## Mg4Au2In [R-3m], (10-11) surface, 7.9 Å film
r2SCAN results
work function φ: 3.4 eV

## MnCa5P4 [Cm, No. 8], (010) slab, 6.1 Å film
PBEsol results
remark: not the ground state
surface formation energy: 1.2 J/m2

## CuGaO2 [Pna21], S substituting for O (site 2 of 2), 1 in 16
PBEsol results
calculated ε(lowest unoccupied) − ε(highest occupied): 0.143 eV

## Zn5Ir6Ge [Cmmm, No. 65], (010) slab, 19.1 Å film
PET-MAD-S 1.6 (machine-learned potential) results
surface formation energy: 1.9 J/m2

## SnPb2STeSe [Cm, No. 8]
HSE03 results
remark: doubtful: it includes the strain energy of another functional's geometry
energy relative to the composition-weighted average of Pb2SnSTe2 and Pb2SnSSe2 in their P3m1 forms: 11.34 meV atom⁻¹

## La2SrS2F4 [I4/mmm, No. 139]
r²SCAN+SOC results
cell volume per atom: 18 Å3/atom

## BiZrSc [P4/nmm, No. 129], (001) slab, 7.9 Å film
PBEsol results
surface formation energy: 0.8 J/m2

## CuNiPd [I4mm, No. 107], (110) slab, 9.4 Å film
r2SCAN results
surface formation energy: 1.8 J/m2

## Al4CuCo3 [P2/m, No. 10]
r2SCAN results
density of states N(E) averaged over approximately EF ± 0.2 eV: 0.507 states/eV per atom

## NbZrHf2S8 [Pm, No. 6]
vdW-DF3-opt2 results
remark: doubtful: it includes the strain energy of another functional's geometry
formation energy from the elements: -1.6 eV/atom

## ULaAs2 [P4/mmm, No. 123]
SevenNet-0 (machine-learned potential) results
formation energy from the elements: -1.1 eV/atom

## CuIr2Mg3 [Cmmm, No. 65]
mBEEF results
density of states N(E) averaged over approximately EF ± 0.2 eV: 0.232 states/eV per atom